Simulation summary

When NiInAsO₆ in P4₂nm, no. 102 is calculated with r2SCAN+rVV10, the net spin moment is 0.00 μ_B/atom.

When RhOF in P21/c is calculated with DFT (r2SCAN), the net spin moment is 0.00 μ_B/atom.